First-principles data

According to r2SCAN meta-GGA, BNSc3 (R-3m) has a K0 of 108 GPa.